Simulation summary

With r2SCAN, we obtain for BaRu3Cu2 (P6/mmm) a density of states within about 0.2 eV of the Fermi energy of 1.098 states/eV per atom, a shear modulus (VRH average) of 36.27 GPa, a Young's modulus E in the Hill approximation of 100.3 GPa, an elastic stiffness constant C11 of 186.8 GPa, an elastic stiffness constant C12 of 154.8 GPa and an elastic stiffness constant C13 of 95.41 GPa.
With HSEsol, we obtain for Pd3Cu2In2 (R-3m) a density of states within about 0.2 eV of the Fermi energy of 0.278 states/eV per atom.
With HSE12s+SOC, we obtain for YAuPb (P63/mmc) a density of states within about 0.2 eV of the Fermi energy of 0.375 states/eV per atom.
Calculations on orthorhombic HfZr2PtAu2Al3 (Amm2) (under biaxial strain of -1.5% in the (001) plane) with r2SCAN yield a density of states within about 0.2 eV of the Fermi energy of 0.333 states/eV per atom, an energy difference ΔE with respect to the unstrained lattice of 6.925 meV per atom and a direction-averaged in-plane stress σip (positive for tension) of -4.143 GPa.
With HSE12s, we obtain for Mn4Pt4Ni (I4/mmm) (remark: not the ground state) a density of states within about 0.2 eV of the Fermi energy of 0.374 states/eV per atom, a spin polarization near EF of -33.59 % and a maximum site-projected spin moment of 4.288 μB.
With HSE06, we obtain for RuIrAg3Al5 (Cm) a density of states within about 0.2 eV of the Fermi energy of 0.260 states/eV per atom.
With r2SCAN, we obtain for FeCo2Ga (P4/mmm) a density of states within about 0.2 eV of the Fermi energy of 0.407 states/eV per atom, an average Fermi velocity of 3.893 10⁵ m/s, a spin polarization near EF of -2.16 %, a maximum site-projected spin moment of 2.992 μB and an orbital moment m_orb of the most strongly magnetic element of 0.039 μB.
Calculations on SrIr2O6 (P-31m) (+2.25% uniaxial strain along [0001]) with LDA yield a density of states within about 0.2 eV of the Fermi energy of 0.837 states/eV per atom, a spin polarization near EF of 27.60 % and a maximum site-projected spin moment of 0.460 μB.
With r2SCAN, we obtain for a two-dimensional (2D) nanosheet of Mo3S4Se2 a density of states within about 0.2 eV of the Fermi energy of 0.219 states/eV per atom, a spin polarization near EF of 55.13 % and a maximum site-projected spin moment of 1.122 μB.
Calculations on tetragonal TiNbCo2Si4 (P-4m2) with SCAN+rVV10 (remark: doubtful: the average over energy may be far from the value at the Fermi level itself, and can even change the other way) yield a density of states within about 0.2 eV of the Fermi energy of 0.665 states/eV per atom.
With HSE06, we obtain for cubic Pt7Ge (Fm-3m) (uniaxially strained by +2% along [110]) a density of states within about 0.2 eV of the Fermi energy of 0.723 states/eV per atom.
With optPBE-vdW, we obtain for AuSb (P21/m) a density of states within about 0.2 eV of the Fermi energy of 0.479 states/eV per atom and an average Fermi velocity of 10.12 10⁵ m/s.
With LDA, we obtain for orthorhombic Hf3AlP (Cmcm) a density of states within about 0.2 eV of the Fermi energy of 0.708 states/eV per atom.
With LDA, we obtain for orthorhombic Sr2NiAuAl4 (Amm2) a density of states within about 0.2 eV of the Fermi energy of 0.467 states/eV per atom.
With LDA, we obtain for monoclinic InB3NP3 (Pm) a density of states within about 0.2 eV of the Fermi energy of 0.210 states/eV per atom.
Calculations on monoclinic Si2BGe (C2/m) (lattice fixed to that of Si2CGe) with LAK (remark: doubtful: a label or description may not fit the structure that was computed) yield a density of states within about 0.2 eV of the Fermi energy of 0.397 states/eV per atom.
With optB88-vdW, we obtain for epsilon1-tricopper germanide (+2% [100] uniaxial strain, lateral dimensions fixed) a density of states within about 0.2 eV of the Fermi energy of 0.265 states/eV per atom.
With LDA, we obtain for monoclinic Cs2Cu2CrTe4 (C2/m) a density of states within about 0.2 eV of the Fermi energy of 0.390 states/eV per atom, a spin polarization near EF of 17.61 % and a maximum site-projected spin moment of 3.329 μB.
With PBEsol, we obtain for IrNiPd4 (Amm2) (-1.5% biaxial strain in the (001) plane) a density of states within about 0.2 eV of the Fermi energy of 1.879 states/eV per atom, a spin polarization near EF of -36.08 %, a maximum site-projected spin moment of 0.876 μB, an energy difference ΔE with respect to the unstrained lattice of 7.022 meV per atom and a direction-averaged in-plane stress σip (positive for tension) of -5.306 GPa.
With rev-vdW-DF2, we obtain for niobium gallium carbide MAX phase a density of states within about 0.2 eV of the Fermi energy of 0.440 states/eV per atom.
Calculations on Ni3AuS (Pm-3m) with PBEsol (remark: doubtful) yield a density of states within about 0.2 eV of the Fermi energy of 0.569 states/eV per atom.
With r2SCAN, we obtain for trigonal IrPt4Ag3 (P3m1) (under biaxial strain of +1.5% in the (0001) plane) a density of states within about 0.2 eV of the Fermi energy of 0.954 states/eV per atom and a spin polarization near EF of -14.09 %.
Calculations on cubic YPtAu4 (F-43m) with rSCAN yield a density of states within about 0.2 eV of the Fermi energy of 0.540 states/eV per atom.
With r2SCAN, we obtain for orthorhombic EuNi (Cmcm) (lattice fixed to that of EuPd) (remark: doubtful: the average over energy may be far from the value at the Fermi level itself, and can even change the other way) a density of states within about 0.2 eV of the Fermi energy of 3.017 states/eV per atom.
With LDA, we obtain for monoclinic Ca2Hg3Cu2 (C2/m) a density of states within about 0.2 eV of the Fermi energy of 0.455 states/eV per atom.
Calculations on tetragonal PdZn8 (I4/mmm) with r2SCAN yield a density of states within about 0.2 eV of the Fermi energy of 0.225 states/eV per atom.
With PBEsol, we obtain for cubic Nb6NiGa (Pm-3) a density of states within about 0.2 eV of the Fermi energy of 1.416 states/eV per atom.
Calculations on La4Ge2SSe (Cmmm) (at 1 GPa) with SCAN yield a density of states within about 0.2 eV of the Fermi energy of 0.242 states/eV per atom.
Calculations on tetragonal Y4Ag3Hg (P4/mmm) with PBEsol yield a density of states within about 0.2 eV of the Fermi energy of 0.762 states/eV per atom.
With BEEF-vdW, we obtain for rhombohedral Ti3Mo2C2N3 (R3m) (external pressure of 5 GPa) a density of states within about 0.2 eV of the Fermi energy of 0.509 states/eV per atom.
With LDA, we obtain for MgZr3Pt2 (P4/mmm) a density of states within about 0.2 eV of the Fermi energy of 0.997 states/eV per atom.
With WC, we obtain for orthorhombic VZr2TaSi4 (Pmmm) (external pressure of 12 GPa) a density of states within about 0.2 eV of the Fermi energy of 0.462 states/eV per atom.